DFT results

At the r2SCAN meta-GGA level, the (001) surface of Sc2Pt (Pnma) shows a surface energy of 1.4 J/m².
According to r2SCAN meta-GGA, Ca3Pb3Bi6Te16 (R-3m) has a volume of 35 Å³ per atom.
According to r2SCAN meta-GGA, tetragonal SiC (P42/mnm) has a shear modulus of 160 GPa and a Young's modulus of 384 GPa. When SiC (alpha, P63mc) is measured, the shear modulus is 180 GPa (ceramic, 298 K, sintered, nearly fully dense, B and C sintering aids). When SiC (phase not stated) is measured, the Young's modulus is 420 GPa (297 K, CVD).
At the r2SCAN meta-GGA level, monoclinic Ti6Zr3SbO20 (P2) shows a net magnetic moment of 0.0 μB per atom.
At the GGA-PBEsol level, rhombohedral ZrBaP2 (R-3m) shows a net magnetic moment of 0.0 μB per atom.
According to r2SCAN+rVV10, a neutral In vacancy defect (Vac_{In}) in orthorhombic InNaGe2 (C2221) has a change of the net moment by a vacancy of 1.29 μB.
At the r2SCAN meta-GGA level, monoclinic Au7Pd3 (Cm) shows a shear modulus of 34 GPa and a Young's modulus of 96 GPa.
According to HSE06 hybrid DFT, orthorhombic CuLu2CsTeSe3 (Cmcm) has a theoretical band gap of 1.9 eV.
At the r2SCAN+rVV10 level, TlIn2Ga2O6(AsO4) (R-3) shows a density of 7.13 g/cm³, an energy above competing phases of 92 meV/atom and a cohesive energy of 4.47 eV/atom.
According to r2SCAN+rVV10, rhombohedral YTlO2 (R-3m) has a shear modulus of 44 GPa and a Young's modulus of 114 GPa.
According to r2SCAN meta-GGA, tetragonal IrMgBa (P4/nmm) has a theoretical band gap of 0.0 eV.
According to HSE06 hybrid DFT, tetragonal VRbN2 (I-42d) has a theoretical least direct gap of 1.54 eV.